## reaction Hf(MeCp)2* → Hf(cyclo[C(CH2)CHCHCHCH])(MeCp)* + H* on Hf/N-terminated HfN(100)
harmonic transition-state theory on RPBE//rev-vdW-DF2 results
remark: an adsorbate's ring lies on the surface, and has nearly left its metal; the barrier may be too low, as DFT didn't follow the whole path
log10 of the backward rate constant in s⁻¹ (300 °C, per site at unit coverages): -1.4

## reaction Ti(Cp)* → Ti(cyclo[CCHCHCHCH])* + H* on Si/Ti-terminated Ti5Si3(0001)
harmonic transition-state theory on optB88-vdW//rev-vdW-DF2 results
remark: the same calculation in rev-vdW-DF2 missed its lab check on barriers; the program warned about an electronic state
log10 of the backward rate constant in s⁻¹ (300 °C, per site at unit coverages): 0.6

## HCOOH* → HCO* + OH* on Ir(211) precovered with 12.8 F atoms/nm², periodic surface cell of 1.09 square nanometres
harmonic transition-state theory on optB88-vdW//rev-vdW-DF2 results
remark: the same calculation in rev-vdW-DF2 missed its lab check on clean surfaces' barriers; the layer rearranges into a higher form than its reference, and a lower one may exist; the barrier may be too high, as the path starts above the reactants' lowest state
log10 of the backward rate constant in s⁻¹ (300 °C, per site at unit coverages): 5.4

## HCl* to Cl* + H* step over Si-terminated NbSi2(10-12) pre-covered by O at 13.7 per nm², periodic surface cell of 1.53 square nanometres
harmonic transition-state theory on r2SCAN+rVV10//rev-vdW-DF2 results
remark: the same calculation in rev-vdW-DF2 missed its lab check on clean surfaces' barriers; the surface itself rearranges; the layer rearranges into a lower form than its reference; the layer has a lower arrangement that the search missed; counts from the reactant's rearranged layer; the top may be too high, as its layer is in a higher form than the reactant's; may include a further rebuilding of the surface; a lower path, on which other bonds change too, may exist; no saddle, as the path falls straight to the products
log10 of the backward rate constant in s⁻¹ (300 °C, per site at unit coverages): -10.0

## reaction RuCp2* + O* → Ru(cyclo[CCHCHCHCH])(Cp)* + OH* on Ru(0001)
harmonic transition-state theory on optB88-vdW//rev-vdW-DF2 results
remark: the same calculation in rev-vdW-DF2 missed its lab check on barriers; an adsorbate's ring lies on the surface, and has nearly left its metal
log10 of the backward rate constant in s⁻¹ (300 °C, per site at unit coverages): -8.9

## MoP(PF3)4* decomposition to Mo(PF3)4* + P* over Mo/N-terminated β-Mo2N(001)
harmonic transition-state theory on r2SCAN+rVV10//rev-vdW-DF2 results
remark: the same calculation in rev-vdW-DF2 missed its lab check on barriers; only an estimate, as no saddle converged
log10 of the backward rate constant in s⁻¹ (300 °C, per site at unit coverages): 3.0

## reaction Ni(cyclo[C(CHCH3)CHCHCHCH])(EtCp)* → Ni(EtCp)* + cyclo[C(CHCH3)CHCHCHCH]* on Al-terminated NiAl(100)
harmonic transition-state theory on RPBE//rev-vdW-DF2 results
log10 of the backward rate constant in s⁻¹ (300 °C, per site at unit coverages): -3.9

## the reaction ZnI* → Zn* + I* on Mo(110)
harmonic transition-state theory on rev-vdW-DF2 results
remark: this method missed its lab check on barriers
log10 of the backward rate constant in s⁻¹ (300 °C, per site at unit coverages): 10.1